{"compound": "orthorhombic SnCdAs2", "space_group": "Ama2, orthorhombic", "method": "r2SCAN", "distance from Sn to its farthest first-shell neighbor [Å]": 2.724}
{"compound": "monoclinic Sn4CuAu2", "space_group": "C2/m, monoclinic", "system": "P = 2 GPa", "method": "r2SCAN", "distance from Sn to its farthest first-shell neighbor [Å]": 3.335, "relative change in volume ΔV/V0 [%]": -2.496}
{"compound": "triclinic Si6CSn4Ge", "space_group": "P1, triclinic", "system": "-1.5% equibiaxial strain in (010)", "method": "r2SCAN", "distance from Sn to its farthest first-shell neighbor [Å]": 2.637, "lattice strain Δd/d0 of the (010) planes [%]": 0.808}
{"compound": "monoclinic Sn2HfS2Se4", "space_group": "Cm, monoclinic", "system": "+1.6% [010] uniaxial strain", "method": "HSE06+D3", "distance from Sn to its farthest first-shell neighbor [Å]": 2.729, "strain averaged over the two transverse directions [%]": -0.443}
{"compound": "triclinic Cd2PbSnBr4I4", "space_group": "P-1, triclinic", "system": "+1.5% equibiaxial strain in (100)", "method": "r2SCAN+rVV10", "distance from Sn to its farthest first-shell neighbor [Å]": 3.188, "lattice strain Δd/d0 of the (100) planes [%]": -0.773}
{"compound": "orthorhombic SnCa2O4", "space_group": "Pbam, orthorhombic", "system": "+2% equibiaxial strain in (100)", "method": "HSE06", "distance from Sn to its farthest first-shell neighbor [Å]": 2.158, "lattice strain Δd/d0 of the (100) planes [%]": -1.125}
{"compound": "BaSn2O3", "space_group": "C2/c", "system": "at 0.5 GPa", "method": "HSE06", "distance from Sn to its farthest first-shell neighbor [Å]": 2.098, "relative change in volume ΔV/V0 [%]": -1.270}
{"compound": "monoclinic SnBr2I2", "space_group": "C2/c, monoclinic", "system": "P = 1 GPa", "method": "r2SCAN+D3(BJ)", "distance from Sn to its farthest first-shell neighbor [Å]": 2.662, "relative change in volume ΔV/V0 [%]": -9.619}
{"compound": "orthorhombic SnCa3F2", "space_group": "Cmcm, orthorhombic", "system": "P = 2 GPa", "method": "HSE06", "distance from Sn to its farthest first-shell neighbor [Å]": 3.471, "relative change in volume ΔV/V0 [%]": -4.136}
{"compound": "Ir3Sn4", "space_group": "C2/m", "system": "-1.2% uniaxial strain along [100]", "method": "PBEsol", "distance from Sn to its farthest first-shell neighbor [Å]": 3.010, "strain averaged over the two transverse directions [%]": 0.367}
{"compound": "orthorhombic Sn2AuCu5", "space_group": "Amm2, orthorhombic", "system": "-2.25% equibiaxial strain in (001)", "method": "r2SCAN", "distance from Sn to its farthest first-shell neighbor [Å]": 3.078, "lattice strain Δd/d0 of the (001) planes [%]": 3.462}
{"compound": "monoclinic Sn4Ge4SeSTe6", "space_group": "Pm, monoclinic", "system": "-1% equibiaxial strain in (001)", "method": "HSE06", "distance from Sn to its farthest first-shell neighbor [Å]": 3.420, "lattice strain Δd/d0 of the (001) planes [%]": 1.331}
{"compound": "orthorhombic SnZnSCl2", "space_group": "Cmcm, orthorhombic", "method": "r2SCAN+rVV10", "distance from Sn to its farthest first-shell neighbor [Å]": 2.840}
{"compound": "Pd8Sn2Bi", "space_group": "C2/m", "system": "+1.6% uniaxial strain along [100]", "method": "r2SCAN", "distance from Sn to its farthest first-shell neighbor [Å]": 2.765, "strain averaged over the two transverse directions [%]": -0.580}
{"compound": "orthorhombic ordered Sn0.25Ge0.75S", "space_group": "Pmmm, orthorhombic", "system": "P = 0.5 GPa", "method": "r2SCAN", "distance from Sn to its farthest first-shell neighbor [Å]": 2.821, "relative change in volume ΔV/V0 [%]": -0.735}
{"compound": "orthorhombic SnPd", "space_group": "Pnma, orthorhombic", "system": "-0.8% [010] uniaxial strain", "method": "r2SCAN", "distance from Sn to its farthest first-shell neighbor [Å]": 2.822, "strain averaged over the two transverse directions [%]": 0.377}
{"compound": "orthorhombic SnTa2Se4", "space_group": "Imm2, orthorhombic", "system": "+3.6% equibiaxial strain in (100)", "method": "r2SCAN", "distance from Sn to its farthest first-shell neighbor [Å]": 3.479, "lattice strain Δd/d0 of the (100) planes [%]": -0.980}
{"compound": "orthorhombic ordered Sn0.6Ge0.4", "space_group": "Imm2, orthorhombic", "system": "-0.5% [001] uniaxial strain", "method": "r2SCAN", "distance from Sn to its farthest first-shell neighbor [Å]": 2.825, "strain averaged over the two transverse directions [%]": 0.150}
{"compound": "Zn2Sn2BiAsSb2", "space_group": "P1", "system": "-2.4% uniaxial strain along [001]", "method": "PBEsol", "distance from Sn to its farthest first-shell neighbor [Å]": 2.877, "strain averaged over the two transverse directions [%]": 0.702}
{"compound": "orthorhombic MgSnPbTe3", "space_group": "Imm2, orthorhombic", "system": "+1% equibiaxial strain in (100)", "method": "HSE06", "distance from Sn to its farthest first-shell neighbor [Å]": 3.305, "lattice strain Δd/d0 of the (100) planes [%]": -0.642}
{"compound": "SnSbSe2", "space_group": "P21/m", "system": "-1% biaxial strain in the (001) plane", "method": "r2SCAN", "distance from Sn to its farthest first-shell neighbor [Å]": 3.317, "lattice strain Δd/d0 of the (001) planes [%]": 0.717}